Computed values

LiHfRhSi (lithium hafnium rhodium silicide) (F-43m, cubic) by GGA-PBEsol (remark: without LO-TO splitting) => top zone-centre optical mode 436 cm⁻¹
Rb4BeAs2 (rubidium beryllium arsenide) (R-3m, rhombohedral) by GGA-PBEsol (remark: without LO-TO splitting) => top zone-centre optical mode 767 cm⁻¹
intermetallic Rh2CdIn (P4/mmm, tetragonal) by GGA-PBEsol (remark: without LO-TO splitting) => top zone-centre optical mode 196 cm⁻¹
AsGeLa2Pd2 (P-6m2, hexagonal), at 4 GPa by GGA-PBEsol (remark: without LO-TO splitting) => top zone-centre optical mode 228 cm⁻¹
Pd3Se2 (R32), at 7.5 GPa by GGA-PBEsol (remark: without LO-TO splitting) => top zone-centre optical mode 254 cm⁻¹
Ba4OSe3 (R-3m, rhombohedral) by r²SCAN (remark: without LO-TO splitting) => top zone-centre optical mode 272 cm⁻¹
Si3Ge2Sn (I-4m2) by r²SCAN (remark: without LO-TO splitting) => top zone-centre optical mode 461 cm⁻¹
SrGaN (strontium gallium nitride) (P4/nmm, tetragonal), -1% uniaxial strain along [100] by r²SCAN (remark: without LO-TO splitting) => top zone-centre optical mode 701 cm⁻¹